clean Mo(110) surface, reaction MoO2Cl2 → MoO2Cl* + Cl* at a full inhibitor layer of trimethylamine (bound by NMe3 → C3H8N* + ½ H2; 3.3 per nm²), less one molecule per cell,, 1.54 nm² supercell / r2SCAN+rVV10 (remark: an unconfirmed saddle) / QTAIM charge of the reacting Cl atom at the transition state: -0.68 e